r2SCAN+rVV10 run on C₁₂H₁₂N₂S₂ (P2₁) finished: electron density-of-states effective mass = 7.8 m_e, effective density of states for electrons at T = 300 K = 5.5e+20 cm^-3, energy distance from the lowest conduction band to the next = 0.00 eV, hole eff. mass = 4.0 m_e, hole DOS mass m_dh = 3.9 m_e, N_v at 300 K = 1.9e+20 cm^-3
r2SCAN+rVV10 run on Cl3 I3 K1 Nb1 (R3m) finished: electron density-of-states effective mass = 6.0 m_e, effective density of states for electrons at T = 300 K = 3.7e+20 cm^-3, energy distance from the lowest conduction band to the next = 0.00 eV, hole eff. mass = 1.1 m_e, hole DOS mass m_dh = 2.9 m_e, N_v at 300 K = 1.3e+20 cm^-3
r2SCAN+rVV10 run on Rb5AtCl4 (C2/m) finished: electron density-of-states effective mass = 0.39 m_e, effective density of states for electrons at T = 300 K = 6.1e+18 cm^-3, energy distance from the lowest conduction band to the next = 1.56 eV, hole eff. mass = 1.8 m_e, hole DOS mass m_dh = 5.2 m_e, N_v at 300 K = 2.9e+20 cm^-3
r2SCAN+U run on Br2 I4 Rb2 U1 (C2/m) finished: electron density-of-states effective mass = 9.7 m_e, effective density of states for electrons at T = 300 K = 7.6e+20 cm^-3, energy separation to the next conduction band of the same spin = 0.02 eV, hole eff. mass = 4.6 m_e, hole DOS mass m_dh = 3.2 m_e, N_v at 300 K = 1.5e+20 cm^-3
r2SCAN+rVV10 run on Ce2 Na1 Rb3 Se6 (C2/m) finished: electron density-of-states effective mass = 27 m_e, effective density of states for electrons at T = 300 K = 3.5e+21 cm^-3, energy distance from the lowest conduction band to the next = 0.00 eV, hole eff. mass = 3.0 m_e, hole DOS mass m_dh = 8.9 m_e, N_v at 300 K = 6.7e+20 cm^-3
r²SCAN run on Ge1 O3 Sr1 (P1̄) finished: electron density-of-states effective mass = 0.43 m_e, effective density of states for electrons at T = 300 K = 7.1e+18 cm^-3, energy distance from the lowest conduction band to the next = 1.18 eV, hole eff. mass = 7.3 m_e, hole DOS mass m_dh = 11 m_e, N_v at 300 K = 9.6e+20 cm^-3
r2SCAN+U+rVV10 run on C₁₄H₁₈Co₂N₂O₁₄ (P1̄) finished: electron density-of-states effective mass = 18 m_e, effective density of states for electrons at T = 300 K = 1.8e+21 cm^-3, energy separation to the next conduction band of the same spin = 0.39 eV, hole eff. mass = 22 m_e, effective hole mass in the layer plane = 17 m_e, hole DOS mass m_dh = 9.9 m_e
r2SCAN+U+rVV10 run on C₁₂H₂₂Cl₂CoN₂O₁₂ (P1̄) finished: electron density-of-states effective mass = 14 m_e, effective density of states for electrons at T = 300 K = 1.3e+21 cm^-3, energy separation to the next conduction band of the same spin = 0.00 eV, spin splitting between the conduction band edges = 0.00 eV, hole eff. mass = 50 m_e, hole DOS mass m_dh = 11 m_e
r2SCAN+rVV10 run on C12H13N5O5 (P21) finished: electron density-of-states effective mass = 2.8 m_e, effective density of states for electrons at T = 300 K = 1.2e+20 cm^-3, energy distance from the lowest conduction band to the next = 0.00 eV, hole eff. mass = 11 m_e, hole DOS mass m_dh = 9.6 m_e, N_v at 300 K = 7.4e+20 cm^-3
r²SCAN run on Cu1 Hg1 O8 Pu2 (Pm) finished: electron density-of-states effective mass = 10 m_e, effective density of states for electrons at T = 300 K = 8.3e+20 cm^-3, energy separation to the next conduction band of the same spin = 0.15 eV, hole eff. mass = 7.7 m_e, hole DOS mass m_dh = 12 m_e, N_v at 300 K = 1.1e+21 cm^-3
r²SCAN run on Mn3 Rh2 Se8 (C2/m) finished: electron density-of-states effective mass = 0.92 m_e, effective density of states for electrons at T = 300 K = 2.2e+19 cm^-3, energy separation to the next conduction band of the same spin = 0.08 eV, hole eff. mass = 1.0 m_e, hole DOS mass m_dh = 1.0 m_e, N_v at 300 K = 2.6e+19 cm^-3
r²SCAN run on Ba2HgF6 (Immm) finished: electron density-of-states effective mass = 0.82 m_e, effective density of states for electrons at T = 300 K = 1.8e+19 cm^-3, energy distance from the lowest conduction band to the next = 3.82 eV, hole eff. mass = 5.4 m_e, hole DOS mass m_dh = 9.1 m_e, N_v at 300 K = 6.9e+20 cm^-3
r2SCAN+rVV10 run on I8 K3 Rb3 Sr1 (R3̄m) finished: electron density-of-states effective mass = 0.35 m_e, effective density of states for electrons at T = 300 K = 5.2e+18 cm^-3, energy distance from the lowest conduction band to the next = 0.42 eV, hole eff. mass = 3.3 m_e, hole DOS mass m_dh = 4.7 m_e, N_v at 300 K = 2.5e+20 cm^-3
r²SCAN run on Fe1 Li3 N2 (Ibam) finished: electron density-of-states effective mass = 7.4 m_e, effective density of states for electrons at T = 300 K = 5.1e+20 cm^-3, energy separation to the next conduction band of the same spin = 0.05 eV, hole eff. mass = 3.9 m_e, hole DOS mass m_dh = 8.8 m_e, N_v at 300 K = 6.5e+20 cm^-3
r²SCAN run on K4 O7 Si2 Zn1 (P1̄) finished: electron density-of-states effective mass = 0.55 m_e, effective density of states for electrons at T = 300 K = 1e+19 cm^-3, energy distance from the lowest conduction band to the next = 2.03 eV, hole eff. mass = 8.4 m_e, hole DOS mass m_dh = 14 m_e, N_v at 300 K = 1.3e+21 cm^-3
r2SCAN+U+rVV10 run on Br6 Mn1 Pd1 Rb2 (Fm3̄m) finished: electron density-of-states effective mass = 0.53 m_e, effective density of states for electrons at T = 300 K = 9.8e+18 cm^-3, energy separation to the next conduction band of the same spin = 1.66 eV, spin splitting between the conduction band edges = 3.21 eV, hole eff. mass = 1.4 m_e, hole DOS mass m_dh = 5.1 m_e